Al8Au3Ni (Pm-3m, cubic)
functional: PET-OMat-S (machine-learned potential)
wavenumber of the lowest-lying optical phonon at the Brillouin zone centre (negative if imaginary): 84.39 cm^-1

Ge2SiN4 (Imma, orthorhombic), ε_biax = -1.5% in the (001) plane
functional: GGA-PBEsol
wavenumber of the lowest-lying optical phonon at the Brillouin zone centre (negative if imaginary): 170.4 cm^-1
orientation-averaged phonon thermal conductivity at 300 K: 62.71 W/(m·K)
κl,avg (300 K, no isotope scattering): 67.56 W/(m·K)

Ni4ZrTi2Sb4 (I-42m, tetragonal), shear strain of +1.5% between the [100] and [001] directions
functional: PET-OMat-S (machine-learned potential)
wavenumber of the lowest-lying optical phonon at the Brillouin zone centre (negative if imaginary): 94.52 cm^-1

ScCsTe2 (P63/mmc, hexagonal)
functional: BEEF-vdW
wavenumber of the lowest-lying optical phonon at the Brillouin zone centre (negative if imaginary): 30.42 cm^-1

Zr2HfS3Se3 (P3m1, trigonal)
functional: HSE06+D3(BJ)
wavenumber of the lowest-lying optical phonon at the Brillouin zone centre (negative if imaginary): 25.42 cm^-1

Cr5Ta3 (P4/mmm, tetragonal)
functional: HSE06 hybrid DFT
wavenumber of the lowest-lying optical phonon at the Brillouin zone centre (negative if imaginary): 49.14 cm^-1

ordered Cs0.8K0.2H (R-3m, rhombohedral)
functional: PET-OMAD-S (machine-learned potential)
wavenumber of the lowest-lying optical phonon at the Brillouin zone centre (negative if imaginary): 24.79 cm^-1

SbSBr (C2/m, monoclinic), external pressure of 4 GPa
functional: rVV10
wavenumber of the lowest-lying optical phonon at the Brillouin zone centre (negative if imaginary): 53.62 cm^-1

CdAg2I4 (I-42m, tetragonal), ε_biax = -1.2% in the (100) plane
functional: HISS
wavenumber of the lowest-lying optical phonon at the Brillouin zone centre (negative if imaginary): 29.66 cm^-1

RbCsTeF6 (P3, trigonal), ε_biax = -1% in the (0001) plane
functional: r2SCAN meta-GGA
wavenumber of the lowest-lying optical phonon at the Brillouin zone centre (negative if imaginary): 45.50 cm^-1
mean clamped-ion dielectric constant: 2.374
long-wavelength refractive index n∞ averaged over polarisation directions: 1.541
birefringence n∥ − n⊥ relative to the optic axis: -0.053

Ca2MgH6 (P-3m1)
functional: PET-OMAD-S (machine-learned potential)
wavenumber of the lowest-lying optical phonon at the Brillouin zone centre (negative if imaginary): -612.5 cm^-1

ordered Mg0.75Zn0.25O (P-6m2, hexagonal), external pressure of 1.5 GPa
functional: GGA-PBEsol
wavenumber of the lowest-lying optical phonon at the Brillouin zone centre (negative if imaginary): 150.2 cm^-1
orientation-averaged phonon thermal conductivity at 300 K: 31.11 W/(m·K)
lattice contribution to the thermal conductivity normal to the c axis at 300 K: 27.58 W/(m·K)
lattice thermal conductivity in the c direction at 300 K: 38.16 W/(m·K)
κl,avg (300 K, no isotope scattering): 32.41 W/(m·K)

Ga7P5As2 (R3m, rhombohedral)
functional: r2SCAN meta-GGA
wavenumber of the lowest-lying optical phonon at the Brillouin zone centre (negative if imaginary): 42.83 cm^-1
orientation-averaged phonon thermal conductivity at 300 K: 38.95 W/(m·K)
lattice contribution to the thermal conductivity normal to the c axis at 300 K: 44.36 W/(m·K)
lattice thermal conductivity in the c direction at 300 K: 28.15 W/(m·K)
κl,avg (300 K, no isotope scattering): 40.53 W/(m·K)

MgTiRhTl (F-43m)
functional: GGA-PBEsol
wavenumber of the lowest-lying optical phonon at the Brillouin zone centre (negative if imaginary): 144.1 cm^-1
birefringence n∥ − n⊥ relative to the optic axis: 0.000

WMoRu5Rh (Amm2)
functional: SevenNet-0 (machine-learned potential)
wavenumber of the lowest-lying optical phonon at the Brillouin zone centre (negative if imaginary): 33.06 cm^-1

CaGaAlS4 (P4/nbm), on the lattice of SrGaAlS4
functional: GGA-PBEsol
wavenumber of the lowest-lying optical phonon at the Brillouin zone centre (negative if imaginary): 69.83 cm^-1